Ag$_2$Ca$_4$GaZn (R-3m, no. 166) was studied in GAM (remark: doubtful: it includes the strain energy of another functional's geometry), where its formation energy equals -0.1 eV per atom.

GaS$_4$Se$_3$Ta$_4$Te (R3m, no. 160) was studied in r2SCAN+SOC, where its formation energy equals -1.0 eV per atom.

Ag$_4$Al (I4/m, no. 87) was studied in SevenNet-l3i5 (machine-learned potential), where its formation energy equals -0.1 eV per atom.

Within GGA-PBEsol, AgErSi (P-62m, no. 189) is found to have a formation energy of -0.6 eV per atom.